Calculations on GaTaN2 (space group P63/mmc) with r2SCAN yield a ΔE_f of -0.69 eV/atom.
With r2SCAN+D4, we obtain for pilsenite (Bi4Te3) (space group R-3m) a ΔE_f of -0.20 eV/atom.
Calculations on CuV2O6 (space group Pbam) with r2SCAN+U+rVV10 yield a ΔE_f of -1.89 eV/atom.
Calculations on Pd8Zr33N30 (space group P-1) with r2SCAN yield a ΔE_f of -1.72 eV/atom.
Calculations on Hf3Pt3GaSn2 (space group Imm2) with r2SCAN yield a ΔE_f of -1.02 eV/atom.
Calculations on La7TbBi7IO32 (space group P1) with r2SCAN yield a ΔE_f of -2.11 eV/atom.
With r2SCAN+U, we obtain for Al3MoO6 (space group R3) a ΔE_f of -2.96 eV/atom.
Calculations on PtCuBe4 (space group F-43m) with r2SCAN yield a ΔE_f of -0.42 eV/atom.